First-principles data

Within transition-state theory on rev-vdW-DF2//r2SCAN+rVV10, the reaction MoO2Br2 → MoO2Br* + Br* on hydroxylated m-ZrO2(-111) slab carrying 4.5 bridging OH per nm² (1.33 nm² cell, gas at 10 Pa) (remark: this method missed its lab check on sticking probabilities; an approximate top, which may be no true saddle; an unconfirmed saddle; includes a rearrangement of the surface; the adsorbed molecule has a nearly broken bond; the product can fall back, so it assumes a further step that takes 1 s; with estimated vibrations) is found to have a log₁₀ of the net reaction rate per surface site (s⁻¹) at 150 °C, side reactions ignored of -0.8, a log₁₀ of the net reaction rate per surface site (s⁻¹) at 250 °C, side reactions ignored of -0.7, a log₁₀ of the net reaction rate per surface site (s⁻¹) at 350 °C, side reactions ignored of -0.6 and a log₁₀ of the net reaction rate per surface site (s⁻¹) at 450 °C, side reactions ignored of -0.7.
Within transition-state theory on rev-vdW-DF2//r2SCAN+rVV10, the reaction O-H* + SiMe3(NMe2) → O-SiMe3* + HNMe2 (SiMe3(NMe2) = (dimethylamino)trimethylsilane) on monoclinic HfO2(001) (aminated, bridging NH2: 3.8 nm⁻², bridging OH: 3.8 nm⁻²) (1.06 nm² cell, gas at 10 Pa) (remark: this method missed its lab check on sticking probabilities; a lower path may exist; the slab has a lower form; with estimated vibrations) is found to have a log₁₀ of the net reaction rate per surface site (s⁻¹) at 150 °C, side reactions ignored of -20.8, a log₁₀ of the net reaction rate per surface site (s⁻¹) at 250 °C, side reactions ignored of -17.3, a log₁₀ of the net reaction rate per surface site (s⁻¹) at 350 °C, side reactions ignored of -14.9 and a log₁₀ of the net reaction rate per surface site (s⁻¹) at 450 °C, side reactions ignored of -13.2.
Within transition-state theory on rev-vdW-DF2//r2SCAN+rVV10, the reaction AcOH → C2H3O2* + H* (by C-H scission; AcOH = acetic acid) on clean Cu(111) surface (0.88 nm² cell, gas at 10 Pa) (remark: this method missed its lab check on sticking probabilities; assumes that the H is carried off; with estimated vibrations) is found to have a log₁₀ of the net reaction rate per surface site (s⁻¹) at 150 °C, side reactions ignored of -8.2, a log₁₀ of the net reaction rate per surface site (s⁻¹) at 250 °C, side reactions ignored of -6.5, a log₁₀ of the net reaction rate per surface site (s⁻¹) at 350 °C, side reactions ignored of -5.2 and a log₁₀ of the net reaction rate per surface site (s⁻¹) at 450 °C, side reactions ignored of -4.3.
Within transition-state theory on HSE06-D3(BJ)//r2SCAN+rVV10, the reaction MoCl5 → MoCl4* + Cl* at a full inhibitor layer of dichlorodimethylsilane (bound by SiMe2Cl2 + H* → SiC2H6Cl* + HCl; 3.6 per nm²), less one molecule per cell, on amorphous Al2O3 with 7.2 OH/nm² (1.11 nm² cell, gas at 10 Pa) (remark: not checked against measurements; in the adsorbed product the ligand only bridges to the surface; one patch of a glass that a learned potential made; the product can fall back, so it assumes a further step that takes 1 s; the slab has a lower form; with estimated vibrations) is found to have a log₁₀ of the net reaction rate per surface site (s⁻¹) at 250 °C, side reactions ignored of -12.2, a log₁₀ of the net reaction rate per surface site (s⁻¹) at 400 °C, side reactions ignored of -12.6 and a log₁₀ of the net reaction rate per surface site (s⁻¹) at 550 °C, side reactions ignored of -12.8.